Simulation summary

r2SCAN meta-GGA gives Nd3WO6(BO3) in P63 a rms displacement at 298 K (O, c) of 0.087 Å and a rms displacement at 298 K (O, perpendicular to c) of 0.088 Å.
r2SCAN meta-GGA predicts that barium zinc oxide (BaZnO2) in Pnma has a rms displacement at 298 K (Ba, a) of 0.099 Å, a rms displacement at 298 K (Ba, b) of 0.082 Å, a rms displacement at 298 K (Ba, c) of 0.096 Å, a rms displacement at 298 K (Zn, a) of 0.098 Å, a rms displacement at 298 K (Zn, b) of 0.096 Å and a rms displacement at 298 K (Zn, c) of 0.093 Å.
r2SCAN meta-GGA gives Sr3CaPtO6 in R-3c a rms displacement at 298 K (O, c) of 0.076 Å and a rms displacement at 298 K (O, perpendicular to c) of 0.084 Å.
r2SCAN meta-GGA predicts that MgSn(AsO4)2 in C2/m has a rms displacement at 298 K (As, a) of 0.067 Å, a rms displacement at 298 K (As, b) of 0.061 Å, a rms displacement at 298 K (As, c) of 0.071 Å, a rms displacement at 298 K (O, a) of 0.086 Å, a rms displacement at 298 K (O, b) of 0.087 Å and a rms displacement at 298 K (O, c) of 0.083 Å.